Calculated properties

With DFT (r2SCAN), we obtain for BaTeO₄ [I4₁/a] a rate of change of the band gap with pressure of 23.8 meV/GPa, a calculated band-gap deformation potential dE_g/d ln V of -1.47 eV, a calculated dE_g^dir/d ln V of -1.47 eV and a bulk modulus of elasticity of 61.8 GPa.